Calculated properties

AuNi (#129) (4 GPa) was studied in DFT-LDA, where its magnetic moment equals 0.21 μB/atom. Within SevenNet-0+D3(BJ) (machine-learned potential), BaRbCO₃F (#187) is found to have a formation enthalpy of -2.48 eV/atom. Al₄NAs₂P (#82) was studied in DFT-LDA, where its V/N equals 17.9 Å3/atom. Na2HfF6 (P-62m) was studied in PET-MAD-S 1.6 (machine-learned potential), where its stiffness matrix element C44 equals 28.91 GPa, its VRH Poisson's ratio equals 0.298, its polycrystalline P-wave velocity equals 4.578 km/s, its S-wave velocity of the polycrystalline material equals 2.456 km/s and its θD^el equals 366.8 K. Within SevenNet-0 (machine-learned potential), Zn₄Te₃O (#215) is found to have a V/N of 24.8 Å3/atom. Mn₃CrHf₂ (#166) (+1.5% uniaxial deformation along [11̄00]) was studied in DFT (PBEsol), where its magnetic moment equals 0.33 μB/atom. Within PET-OMAD-S (machine-learned potential), CaY3 (P-6m2) is found to have a V/N of 32.9 Å3/atom. Within SevenNet-l3i5 (machine-learned potential), Ga₂Ag₂SeSTe₂ (#5) is found to have a formation enthalpy of -0.37 eV/atom. LuAl2Si2 (P-3m1) (-0.8% biaxial strain in the (0001) plane) was studied in DFT (PBEsol), where its V/N equals 18.7 Å3/atom. Within SOGGA, In3GaS4Te2 (Cm) is found to have a formation enthalpy of -0.39 eV/atom. Within rVV10, ZrHf₂S₄Te₂ (#156) (1 GPa) is found to have an average DOS within approximately ±0.2 eV of the Fermi level of 0.271 states/eV per atom. Within DFT (PBEsol), Mg₂Ca₂SeS₃ (#38) is found to have a V/N of 22.4 Å3/atom.